DFT results

| Formula | Space group | Case | Method | Calculated widest gap near the Fermi level [eV] | Calculated gap between filled and empty levels [eV] |
|---|---|---|---|---|---|
| Li$_{3}$NbS$_{4}$ | P$\bar{4}$3m | Cl$_{S}$, 1 in 16 | DFT-PBEsol | 2.642 | 0.000 |
| GeSi2O6 | C2 | - | DFT (LDA) | 4.426 | 4.426 |